Computed values

crystal & symmetry & functional & remark & result \\
\hline
NbNBr & Cmmm & DFT (PBE) & - & E_f -0.59 eV atom⁻¹ \\
InGaSe2 & P-6m2 & DFT (LDA) & - & calculated band gap 0.40 eV \\
GaB3N3As & No. 8 & HSE06@PBE & - & calculated min. direct gap 1.305 eV \\
Ca2CdSnF8 & No. 99 & optB88-vdW & - & V/N 15.3 Å3/atom \\
TiSiC2 & No. 186 & PBE+SOC & - & hole effective mass (harmonic mean over directions) 0.684 m_0 \\
BaAuInAs2 & No. 156 & DFT (r2SCAN) & doubtful: it includes the strain energy of another functional's geometry & E_f -0.71 eV atom⁻¹ \\
WNb6 & No. 69 & PET-OMat-S (machine-learned potential) & - & B0 182 GPa \\
TlReS4 & No. 141 & DFT (PBEsol) & - & calculated min. direct gap 1.071 eV \\